CrV2O7 (space group Pa-3) by r²SCAN+U shifted to the HSE06 gap => refractive index at long wavelengths 2.42, electronic permittivity 5.85, refractive index at 589 nm 3.37, onset of direct absorption at 1 per μm 2.01 eV, calculated onset above band gap 0.07 eV, onset of direct absorption at 10 per μm 2.01 eV
Y2Pt6ZnB (space group R-3m) by r²SCAN => field gradient Vzz (Y) 4.18 ×10²¹ V/m², field gradient's asymmetry (Y) 0.00, field gradient Vzz (Zn) -9.62 ×10²¹ V/m², field gradient's asymmetry (Zn) 0.00, quadrupole coupling size (Zn) 28.4 MHz, highest NQR line (Zn) 8.52 MHz
Zr2Pd3Pt4 (space group C2/m) by r²SCAN => shear modulus 78.5 GPa, Young's modulus 210 GPa, Poisson ratio 0.33, density 14.6 g/cm³, hydrostatic bulk modulus 211 GPa, universal anisotropy index 0.62
ScSnTe3 (space group P2_1/m) by HSE06 => calculated band gap 0.0 eV
AgPaSe3 (space group C2/m) by r²SCAN+rVV10 => nearest neighbours (Ag–Se) 2.73 Å, nearest neighbours (Pa–Se) 2.77 Å
Ba3SrRu2O9 (space group C2/c) by r²SCAN => hole mass (at 26° from a) 7.4 m_e, hole mass (at 26° from the normal to the ab plane) 9.6 m_e, hole mass (along b) 11 m_e
TcRu3 (space group P6_3/mmc) by r²SCAN => permittivity at 633 nm (ε1) 19, permittivity at 633 nm (ε2) 49
ZnGa2Sn (space group Cmcm) by r²SCAN => width of hyperbolic range 0.00 eV, mean interband ε2 from 800 to 2500 nm 113
CaLaPd5Ge2 (space group P4/mmm) by r²SCAN => colour CIELAB (L*) 79, colour CIELAB (a*) -1, colour CIELAB (b*) -2, colour CIELAB (C*) 2
IrPtP (space group F-43m) by HSE06 => calculated band gap 0.0 eV
AgIrO4 (space group P-1) by r²SCAN => net magnetic moment 0.0 μB/atom
NbRuSn (space group P-62m) by r²SCAN => unscreened plasma energy of free electrons 2.67 eV, least unscreened plasma energy over polarisations 1.94 eV, lowest plasmon 19.14 eV, sunlight absorbed by an opaque piece 44 %, daylight through a 10 nm film 12 %, width of hyperbolic range 0.12 eV
Ag3GeF9 (space group C2/c) by r²SCAN => electron density of states mass 5.4 m_e, effective density of conduction states at 300 K 3.2e+20 per cm³, distance to the next conduction band of its spin 0.03 eV, hole mass 11 m_e, hole density of states mass 9.4 m_e, effective density of valence states at 300 K 7.3e+20 per cm³
NaSrTbCl6 (space group P-31c) by r²SCAN+rVV10 => mean Bader basin volume (Na) 8.9 Å³, mean Bader basin volume (Sr) 19.2 Å³, mean Bader basin volume (Tb) 15.5 Å³, mean Bader basin volume (Cl) 34.9 Å³
C6H3N5 (space group P2_1/c) by r²SCAN+rVV10 => electron density of states mass 8.4 m_e, effective density of conduction states at 300 K 6.1e+20 per cm³, distance to the next conduction band 0.00 eV, hole mass 8.7 m_e, hole density of states mass 9.2 m_e, effective density of valence states at 300 K 7e+20 per cm³
SrY5Te6 (space group C2/m) by r²SCAN+rVV10 => states at the Fermi level per eV per atom of its element (Sr 4d) 0.33, states at the Fermi level per eV per atom of its element (Y 4d) 0.87, states at the Fermi level per eV per atom of its element (Te 5s) 0.007, states at the Fermi level per eV per atom of its element (Te 5p) 0.069
Y5Si4 (space group Pnma) by r²SCAN => log moment slope with log volume 0.63, hydrostatic bulk modulus 77.3 GPa
GaO (gallium monoxide) (space group Immm) by r²SCAN with spin–orbit coupling => valence spin splitting 0.00 meV, valence spin splitting coefficient α 0.00 eV Å, conduction spin splitting 0.00 meV, conduction spin splitting coefficient α 0.00 eV Å
HfPdGa5 (space group P4/mmm) by r²SCAN => states at the Fermi level per eV per atom of its element (Hf 5d) 0.54, states at the Fermi level per eV per atom of its element (Pd 4d) 0.14, states at the Fermi level per eV per atom of its element (Ga 4s) 0.076, states at the Fermi level per eV per atom of its element (Ga 4p) 0.20
Fe2Co3Al (space group Cmmm) by r²SCAN => plasma frequency 5.51 eV, rms Fermi velocity 8.88 ×10⁵ m/s, resistivity times mean free path 14.8 ×10⁻¹⁶ Ω m², lowest plasma frequency 5.33 eV, highest plasma frequency 5.78 eV, resistivity times mean free path along best axis 13.7 ×10⁻¹⁶ Ω m²
Nb2Ni2Al (space group Cmmm) by r²SCAN => elastic constant (C11) 289 GPa, elastic constant (C12) 140 GPa, elastic constant (C13) 157 GPa, elastic constant (C22) 324 GPa, elastic constant (C23) 99.7 GPa, elastic constant (C33) 265 GPa
La5Si3O (space group P6_3/mcm) by r²SCAN => electrons per atom (filled shells, O 2p) 4.8, band centre from the Fermi level (filled shells, O 2p) -4.78 eV
Y6CuAu5 (space group Cmmm) by r²SCAN => formation energy -0.8 eV/atom
RhIrAl2 (space group P4/mmm) by r²SCAN => plasma frequency 4.54 eV, rms Fermi velocity 6.29 ×10⁵ m/s, resistivity times mean free path 19.8 ×10⁻¹⁶ Ω m², lowest plasma frequency 4.48 eV, highest plasma frequency 4.57 eV, resistivity times mean free path along best axis 19.5 ×10⁻¹⁶ Ω m²